* CsLiClBr [R3m], pressure: 0.5 GPa: WC direction-averaged hole mass mh (harmonic mean) 1.264 m_0
* CuCo₄AlSe₈ [F4̄3m], -1.5% strain applied along the [111] axis: GLLB-SC (remark: doubtful: the gap is so narrow that the bands may be inverted) direction-averaged hole mass mh (harmonic mean) 0.538 m_0
* calcite-type CoCO₃: LAK (remark: doubtful) direction-averaged hole mass mh (harmonic mean) 4.462 m_0
* Sr2BiTaO6 [Pmm2]: rVV10 (remark: doubtful) direction-averaged hole mass mh (harmonic mean) 1.149 m_0